La5LuIn2 (Pmmm) by r2SCAN => formation energy -0.36 eV/atom